Within rev-vdW-DF2, HNMe2 adsorbed on W(110), with half a layer of O in threefold hollows (2×1) (coverage 0.88 per nm², intact) is found to have a shortest bond from adsorbate N to surface W of 2.38 Å.